r²SCAN predicts that CuNi3Sn3 (space group Cm) has an average Cu-site bond length (12 nearest neighbors) of 2.907 Å.
r²SCAN predicts that TaNb2Cu2Al7 (space group Cm) has an average Cu-site bond length (12 nearest neighbors) of 2.767 Å.
PBEsol gives Pd$_{2}$Cu$_{3}$In$_{2}$ (space group C2/m) an average Cu-site bond length (12 nearest neighbors) of 2.758 Å.
r²SCAN predicts that CuRu$_{4}$Ni$_{3}$ (space group P2/m) has an average Cu-site bond length (12 nearest neighbors) of 2.585 Å.